First-principles data

Lu3 S8 Sc1 in P1; AM05; computed minimum direct band gap 1.856 eV
Al6 As1 Sb5 in P3m1, fixed Ga$_6$AsSb$_5$ cell; hybrid DFT (HSE06); computed minimum direct band gap 1.154 eV